rhombohedral In₂TeS (R-3m, #166) by PBE => DOS within ~0.2 eV of EF 0.524 states/eV per atom, ⟨vF⟩ 6.775 10⁵ m/s